Calculated properties

Rh(SO4)F in P-1
functional: r2SCAN
elastic stiffness constant C45: -13.8 GPa
elastic stiffness constant C46: 11.3 GPa
elastic stiffness constant C56: -13.4 GPa

SnWF5 in C2/c
functional: r²SCAN+U
effective mass m_n* for electrons 18° away from the a axis: 0.65 m0
effective electron mass at 18° to the ab-plane normal: 0.66 m0
effective electron mass in the b direction: 0.79 m0